Computed values

chlorinated α-Al2O3(0001), with 5.1 terminal Cl and 5.1 bridging OH per nm², surface Al atom (bonded to 6 O; 3.6 Å below the surface's top heavy atom; one of 14 alike)
functional: r2SCAN ΔSCF on r2SCAN+rVV10 geometries
remark: its lab check passed, but had no case like this; its calibration, in a metal, may not carry over
Al 2p3/2 binding energy (referenced to the vacuum level, calibrated to one measured line): 81.09 eV

6-cation-layer unsupported (001) slab of anatase TiO₂ (space group I41/amd), 2×2 cell, with 1 × (O replaced by 2 Cl) on each face per 57 Å² cell
functional: r2SCAN+rVV10
remark: not checked against measurements; the k-mesh can miss a band edge
E_vac − E_VBM averaged over both surfaces: 7.47 eV
EA (average of both surfaces): 5.94 eV
calculated bandgap (counting any surface states): 1.54 eV

zinc-blende InSb, Cl_Sb
functional: DD-RSH-CAM
remark: this charge state isn't settled
minimum Cl–In interatomic distance in charge state 0: 2.65 Å
magnitude of the Cl displacement from its lattice site for defect charge 0: 1.09 Å

Si0.5Ge0.5(100)-(2×1), with one F on each dimer atom, etch step (*Si)2(*SiF)GeF → the surface without it + GeF2(g) (GeF2 leaving, with its neighbour's F), at a site where one Ge atom starts bonded to F at 1.74, Si at 2.40, Si at 2.41, Si at 2.46 Å, 1.22 nm² cell
functional: r2SCAN+rVV10
remark: one random arrangement of the alloy; the saddle covers only part of the step
interatomic Ge-F distance in the activated complex (bond made by the reaction): 3.77 Å
silicon-fluorine distance in the transition-state geometry, for the bond that breaks: 1.57 Å
Ge–Si separation at the saddle point (shortest of 3 bonds broken in the reaction): 2.50 Å
Ge–Si separation at the saddle point (longest of 3 bonds broken in the reaction): 3.81 Å
lower bound on the magnitude of the transition-state imaginary frequency: 76 cm⁻¹